First-principles data

DFT (r2SCAN) gives a (111)-oriented surface of CdO (Pm-3n) (5.4 Å film) an E_vac − E_CBM of 4.5 eV. MS0 gives the (11-20) surface of SrGeF (R-3m) (8.1 Å film) an E_vac − E_CBM of 2.8 eV. LDA+U predicts that the (100) surface of YNiF5 (C2/c) (8.1 Å film) (remark: not the ground state) has an E_vac − E_CBM of 5.0 eV. r2SCAN+rVV10 gives the (11-20) surface of Na2LiCoH6 (P-3m1) (5.0 Å film) an E_vac − E_CBM of 1.9 eV. DFT (LDA) predicts that a (11-20)-oriented surface of InAlBP3 (P3m1) (3.7 Å film) has an E_vac − E_CBM of 4.3 eV. DFT (r2SCAN) gives a (11-20)-oriented surface of Ba2TlPCl2 (P-6m2) (4.4 Å film) an E_vac − E_CBM of 2.3 eV. hybrid DFT (HSE06) gives a (100)-oriented surface of ZnVO3 (Pnma) (7.7 Å film) (remark: doubtful) an E_vac − E_CBM of 5.2 eV. DFT (PBEsol) gives a (001)-oriented surface of PtPS (P2_13) (11.6 Å film) an E_vac − E_CBM of 5.1 eV. optPBE-vdW predicts that a (010)-oriented surface of Rb2ZrCl4Br2 (C2/m) (3.6 Å film) has an E_vac − E_CBM of 3.6 eV. hybrid DFT (HSE06) predicts that a (100)-oriented surface of Si2CGe (C2) (6.9 Å film) has an E_vac − E_CBM of 4.3 eV. r2SCAN+D4 predicts that the (100) surface of MgCd2SSe2 (Cmc21) (6.3 Å film) has an E_vac − E_CBM of 3.8 eV. DFT (r2SCAN) gives a (100)-oriented surface of Ga2BAs3 (I-4m2) (3.8 Å film) an E_vac − E_CBM of 3.7 eV. HSE12 predicts that As substituting for Te (site 3 of 5) in a sheet of In2Ga4Te5Se (1 in 15) (remark: doubtful) has an E_vac − E_CBM of 5.4 eV. DFT (PBEsol) gives Br at the Cl position in a sheet of CoO8Cl2 (1 in 6) an E_vac − E_CBM of 6.6 eV. N12 predicts that a (001)-oriented surface of Sc2Se3 (Fddd) (22.8 Å film) has an E_vac − E_CBM of 4.2 eV. DFT (r2SCAN) gives a (100)-oriented surface of Cs2NiH4 (I4/mmm) (12.2 Å film) an E_vac − E_CBM of 1.5 eV. DFT (r2SCAN) gives a (11-20)-oriented surface of FrPbCO3F (P-6m2) (5.4 Å film) an E_vac − E_CBM of 1.4 eV. HSE06+D3(BJ) gives a 2D slab of NbMoS3Se (Cm) (1 layer) (remark: doubtful: this k-mesh is coarse for a metal) an E_vac − E_CBM of 5.8 eV. DFT (r2SCAN) gives a (100)-oriented surface of Cs2RbMnO4 (Imm2) (12.5 Å film) an E_vac − E_CBM of 1.4 eV. hybrid DFT (HSE06) predicts that a (110)-oriented surface of Ge2Si (Cmc2_1) (11.8 Å film, hydrogen-capped) has an E_vac − E_CBM of 3.2 eV. DFT (r2SCAN) predicts that a (010)-oriented surface of Pb6Se5Te (C2/m) (19.6 Å film) has an E_vac − E_CBM of 4.0 eV. mBEEF predicts that a 2D slab of ZrSeTe (P6_3mc) (1 layer) has an E_vac − E_CBM of 5.0 eV. DFT (PBEsol) gives a (010)-oriented surface of In2Ga3P2Sb3 (Cm) (4.2 Å film) an E_vac − E_CBM of 3.7 eV. vdW-DF2 predicts that a (110)-oriented surface of Sr3PbTe4 (P4/mmm) (6.6 Å film) has an E_vac − E_CBM of 3.1 eV.